First-principles data

## Pt3Au3NiSn [Amm2]
SevenNet-l3i5 (machine-learned potential) results
isotropic shear modulus μ (Hill approximation): 31.84 GPa
modulus of elasticity (Hill average): 89.77 GPa
Hill-averaged Poisson ratio: 0.410
polycrystalline longitudinal sound velocity: 3.522 km s⁻¹
transverse wave speed cT in a polycrystalline solid: 1.377 km s⁻¹
elastic-constant Debye temperature TD: 181.7 K

## Rh4Ir6NiRu [P-1]
PET-OMat-S (machine-learned potential) results
lowest ω_opt(Γ) (< 0 if imaginary): 105.2 cm⁻¹

## CaPtO3 [P6_322]
evGW0@r2SCAN results
calculated VBM–CBM gap: 4.58 eV

## C7H7IN2O [P-1]
DFT (LDA) results
remark: doubtful: it includes the strain energy of another functional's geometry
E_form: -0.29 eV per atom

## Ca2MgCu4Ga3 [P-4m2]
DFT-PBEsol results
bulk elastic modulus: 72 GPa

## In2Sn [Fm-3m]
SCAN results
E_form: 0.01 eV per atom

## CoNi5 [P-62m]
DFT-r2SCAN results
cell volume per atom: 10.5 Å³ per atom

## CaSn2S3 [P-3m1]
RPA@r2SCAN results
E_form: -1.11 eV per atom

## ordered In0.75Ga0.25P0.75Sb0.25 [Amm2]
SOGGA11 results
elastic-constant Debye temperature TD: 229.0 K

## AgCuSe2 [P2_1/c]
DFT-r2SCAN results
remark: doubtful: two programs disagree under PBEsol
mass density: 6.652 g/cc
lattice constant b: 4.327 angstrom

## Cu2HgSiSeTe3 [Cm], ordered, space group Cm, 67% unlike pairs
PET-MAD-S 1.6 (machine-learned potential) results
cell volume per atom: 26.7 Å³ per atom

## ordered Hf0.5Ti0.5O2 [Cmmm], in the unit cell of HfGeO4
BEEF-vdW results
elastic-constant Debye temperature TD: 568.4 K

## BeZn3SeTe3 [Amm2]
DFT-PBEsol results
directionally averaged hole effective mass (harmonic mean): 0.225 m0
isotropic shear modulus μ (Hill approximation): 28.39 GPa
modulus of elasticity (Hill average): 72.91 GPa
Hill-averaged Poisson ratio: 0.284
polycrystalline longitudinal sound velocity: 4.124 km s⁻¹

## Cu6ZnO8 [Fm-3m]
DFT-PBEsol results
E_form: -0.72 eV per atom

## NbRh2Cu3Al2 [P3m1]
DFT-r2SCAN results
mass density: 7.828 g/cc
mean nearest-neighbour (NN) spacing: 2.489 angstrom
cell parameter a: 4.133 angstrom
unit-cell edge length c: 7.791 angstrom
average Rh-site bond length (11 nearest neighbors): 2.648 angstrom

## NaGaSi [P4/nmm]
MACE-MPA-0 (machine-learned potential) results
E_form: -0.04 eV per atom